* Al7AsGaSb7 [Pmm2, #25]: DFT-r2SCAN volume 28.6 Å3/atom